Computed values

| Compound | System | Theory | Result |
|---|---|---|---|
| Nb substituting for one Si atom at a depth of 5.0 Å in Ni/Si-terminated NiSi(010) | indexed with b < a < c | rev-vdW-DF2 | h_Nb above the clean-surface top atomic plane -4.80 angstrom; off-site relaxation distance of niobium 0.37 angstrom; nearest Nb–Ni separation 2.41 angstrom; nearest Nb–Si separation 2.74 angstrom; q_Bader(Nb) 1.16 e; largest atomic displacement in the host lattice 0.46 angstrom |
| one Nb atom filling a monovacancy 4.6 Å beneath the W(100) surface | - | rev-vdW-DF2 | h_Nb above the clean-surface top atomic plane -4.64 angstrom; off-site relaxation distance of niobium 0.01 angstrom; nearest Nb–W separation 2.74 angstrom; q_Bader(Nb) 0.69 e; largest atomic displacement in the host lattice 0.02 angstrom |